RbCoRuCl6 in No. 5 by r2SCAN+U+rVV10 → mean Bader basin volume (Rb) 28.4 Å³, mean Bader basin volume (Co) 10.5 Å³, mean Bader basin volume (Ru) 13.4 Å³, mean Bader basin volume (Cl) 28.8 Å³
Mn2IrS4 in P4122 by r2SCAN shifted to the HSE06 gap → refractive index at long wavelengths 3.54, electronic permittivity 12.5, refractive index at 589 nm 3.65, birefringence at long wavelengths 0.042, birefringence at 589 nm 0.206, onset of direct absorption at 1 per μm 0.91 eV
KSnAsTe3 in No. 11 by r2SCAN+rVV10 → mean Bader basin volume (K) 23.4 Å³, mean Bader basin volume (Sn) 26.9 Å³, mean Bader basin volume (As) 20.1 Å³, mean Bader basin volume (Te) 43.4 Å³
LaMgPd4In2 in No. 166 by r2SCAN meta-GGA → nearest neighbours (Mg–Pd) 2.61 Å, nearest neighbours (Pd–In) 2.73 Å, nearest neighbours (La–Pd) 3.16 Å
HfCoIn in Cmcm by r2SCAN meta-GGA → colour CIELAB (L*) 77, colour CIELAB (a*) 1, colour CIELAB (b*) 1, colour CIELAB (C*) 2
Nb10Ge7 in No. 164 by r2SCAN meta-GGA → states at the Fermi level per eV per atom of its element (Nb 4d) 0.65, states at the Fermi level per eV per atom of its element (Ge 4s) 0.007, states at the Fermi level per eV per atom of its element (Ge 4p) 0.081
Mn2Al in Cmcm by r2SCAN meta-GGA → shear modulus 57.8 GPa, Young's modulus 137 GPa, Poisson ratio 0.18, density 5.34 g/cm³, hydrostatic bulk modulus 71.2 GPa, universal anisotropy index 2.4
YNi2Ga3 in No. 191 by r2SCAN meta-GGA → mean Bader charge (Y) 1.69 e, mean Bader charge (Ni) -0.66 e, mean Bader charge (Ga) -0.13 e
ScHf2 in No. 15 by r2SCAN meta-GGA → interband ε2 (3 eV) 17, interband ε2 (5 eV) 6.0
C11H13Cl2N3OPt in No. 2 by r2SCAN+rVV10 → mean Bader basin volume (N) 11.2 Å³, mean Bader basin volume (H) 6.0 Å³, mean Bader basin volume (Pt) 20.4 Å³, mean Bader basin volume (C) 10.3 Å³, mean Bader basin volume (O) 19.4 Å³, mean Bader basin volume (Cl) 30.0 Å³
CoSeS in P213 by HSE06 hybrid DFT → theoretical band gap 0.00 eV
Sr2RuGa2 in C2/m by r2SCAN meta-GGA → elastic constant (C11) 47.0 GPa, elastic constant (C12) 28.2 GPa, elastic constant (C13) 18.5 GPa, elastic constant (C22) 68.7 GPa, elastic constant (C23) 34.5 GPa, elastic constant (C33) 85.4 GPa
rocksalt ErP by r2SCAN meta-GGA → interband ε2 (0.5 eV) 1.0, interband ε2 (0.75 eV) 0.90, interband ε2 (1 eV) 7.8, interband ε2 (1.25 eV) 11, interband ε2 (1.5 eV) 11, interband ε2 (2 eV) 10
TiTaNi6 in No. 187 by r2SCAN meta-GGA → quadrupole coupling size (Ta) 913 MHz, highest NQR line (Ta) 196 MHz
Y3Cu4Si4 in No. 71 by r2SCAN meta-GGA → plasma frequency 3.71 eV, rms Fermi velocity 4.72 ×10⁵ m/s, resistivity times mean free path 18.0 ×10⁻¹⁶ Ω m², lowest plasma frequency 3.13 eV, highest plasma frequency 4.08 eV, resistivity times mean free path along best axis 15.6 ×10⁻¹⁶ Ω m²
SrCa2Cu in No. 63 by r2SCAN meta-GGA → absorption of a small sphere in water (400 to 700 nm) 63 μm²/μm³, absorption of a small sphere in water (700 to 1350 nm) 6.2 μm²/μm³